r2SCAN+rVV10 gives the (001) surface of tetragonal CaCoF4 (I4_1/a, #88) (t_film = 10.9 Å) a conduction band minimum below the vacuum level of 3.62 eV. HSE06 gives a neutral missing zirconium atom (VZr) (next to 5 Se and 1 Te) in a sheet of Zr2Se3Te (24-atom host supercell) a calculated largest spacing between adjacent energy levels near the Fermi level of 1.637 eV and a calculated energy separation between the highest filled and lowest empty states of 1.637 eV. r²SCAN gives orthorhombic Sr2MgGa3Al4 (C222, #21) a length of lattice vector a of 6.225 Å, a lattice constant b of 6.229 Å and a c lattice constant of 11.30 Å. LDA gives phosphorus replacing selenium (PSe) (site 2 of 2) in orthorhombic Ca2MgSe3 (Immm, #71) (1 out of 15) a calculated largest spacing between adjacent energy levels near the Fermi level of 1.933 eV and a calculated energy separation between the highest filled and lowest empty states of 0.000 eV. PBEsol+D3 gives a neutral gallium-on-antimony antisite (GaSb) (next to 4 Ga) in orthorhombic InGa3Sb4 (Pmm2, #25) (32-atom cell, chemical potentials of the pure elements) (remark: doubtful: it includes the strain energy of another functional's geometry) an E_f of 1.24 eV. PBEsol predicts that the (010) surface of monoclinic TiGa2F8 (C2/m, #12) (t_film = 10.3 Å) has an ionization potential (IP) of 6.74 eV. mBEEF gives a sheet of Co2AsTe2 a density of electronic states g(E) within roughly 0.4 eV on either side of the Fermi level of 0.357 states/eV per atom. LDA gives the (100) surface of La2SnSe5 (Pbam) (12.1 Å film) (remark: doubtful) a work function φ of 5.53 eV. HSE12s gives the neutral hydrogen interstitial (H_i) in trigonal RuCoPbO6 (P312, #149) (27-atom host supercell) a M_tot per cell of 8.013 μ_B and a largest on-site spin moment of 1.732 μ_B. PET-OMAD-S (machine-learned potential) gives Pb4S3Se (Pmmn) a volume per atom of 26.4 Å3/atom. r²SCAN gives Pb substituting for Ag in PtAgCu5Al (R3m) (1 in 4) a substitution energy E_sub of 0.62 eV. r2SCAN+rVV10 gives the (10-11) surface of Ta7Ni6 (R-3m) (4.2 Å film) a density of electronic states g(E) within roughly 0.2 eV on either side of the Fermi level of 0.979 states/eV per atom. HSE06 gives Zn substituting for As in Zr5Pb3As (P63/mcm) (1 in 4) a density of electronic states g(E) within roughly 0.4 eV on either side of the Fermi level of 0.446 states/eV per atom. TM gives selenium replacing tellurium (SeTe) (site 1 of 6) in monoclinic ScBi2SbTe6 (Pm, #6) (1 out of 24) (remark: doubtful: it includes the strain energy of another functional's geometry) a substitution energy E_sub of -0.44 eV. PET-MAD-S 1.6 (machine-learned potential) predicts that the (001) surface of monoclinic IrAsTe (P2_1/c, #14) (t_film = 12.4 Å) has a surface energy per unit area of 0.99 J m⁻². WC gives the (110) surface of RhNbO4 (I41md) (11.9 Å film) (remark: doubtful: it includes the strain energy of another functional's geometry) a surface energy per unit area of 1.37 J m⁻². r2SCAN+rVV10 predicts that a neutral phosphorus-on-arsenic antisite (PAs) (site 1 of 2) in rhombohedral Ga4P3As (R3m, #160) (48-atom cell, chemical potentials of the pure elements) has an E_f of -0.21 eV. HSE06 predicts that hexagonal Y3CuAl5 (P-62m, #189) has a calculated bandgap of 0.00 eV. HSE06 predicts that a neutral missing molybdenum atom (VMo) (next to 6 C) in trigonal CrMoCN (P-3m1, #164) (32-atom cell, chemical potentials of the pure elements) (remark: doubtful: it includes the strain energy of another functional's geometry) has an E_f of 4.15 eV. HSE06 gives a neutral Pt-on-Rh antisite in Y2RhPt5 (Pbam) (32-atom cell) a density of electronic states g(E) within roughly 0.4 eV on either side of the Fermi level of 0.613 states/eV per atom. HSE06 predicts that hexagonal V3WB8 (P6/mmm, #191) has a density of electronic states g(E) within roughly 0.4 eV on either side of the Fermi level of 0.298 states/eV per atom. r2SCAN+D3(BJ) predicts that rhombohedral SbSeCl (R-3m, #166) has an effective mass of electrons of 0.26 m_e. r2SCAN+rVV10 predicts that cubic ZrNbMn2 (Fm-3m, #225) has a density of electronic states g(E) within roughly 0.4 eV on either side of the Fermi level of 0.719 states/eV per atom, a spin polarization around the Fermi energy of -49.57 % and a largest on-site spin moment of 0.624 μ_B. HSE06 predicts that niobium replacing zirconium (NbZr) (14-fold site) in tetragonal Zr3MoRh2 (P4/mmm, #123) (1 out of 12) has a density of electronic states g(E) within roughly 0.4 eV on either side of the Fermi level of 0.478 states/eV per atom. optB88-vdW gives trigonal Pt2Ag (P-3m1, #164) a density of electronic states g(E) within roughly 0.2 eV on either side of the Fermi level of 1.016 states/eV per atom and an average v_F of 4.494 10⁵ m/s. r²SCAN predicts that monoclinic AlGaNb2O8 (Cm, #8) has a formation enthalpy of -2.88 eV atom⁻¹. PBEsol predicts that a neutral copper-on-gallium antisite (CuGa) in orthorhombic Cu2GaAlO4 (Pmma, #51) (32-atom cell, chemical potentials of the pure elements) has an E_f of 3.40 eV. PBEsol gives sodium replacing magnesium (NaMg) in rocksaline MgMoN2 (1 out of 8) a substitution energy E_sub of 1.98 eV. r2SCAN+D3(BJ) predicts that antimony replacing sulfur (SbS) in monoclinic SO3 (P2_1/c, #14) (dopant: Sb, 25%) has a lattice constant b of 4.127 Å, a mean dopant-site bond length (CN = 2) of 1.853 Å and a relative change in volume per atom of 1.575 %. optPBE-vdW predicts that copper replacing cadmium (CuCd) (site 3 of 4) in tetragonal Cd7ZnO8 (P4/mmm, #123) (1 out of 14) (remark: doubtful: the average over energy may be far from the value at the Fermi level itself, and can even change the other way) has a density of electronic states g(E) within roughly 0.4 eV on either side of the Fermi level of 0.095 states/eV per atom. HSE06 gives Ga6PSb5 (C2) a formation enthalpy of -0.27 eV atom⁻¹. HSE06 gives the (100) surface of monoclinic Mg7Zn2Al2 (C2/m, #12) (t_film = 10.6 Å) a density of electronic states g(E) within roughly 0.2 eV on either side of the Fermi level of 0.307 states/eV per atom.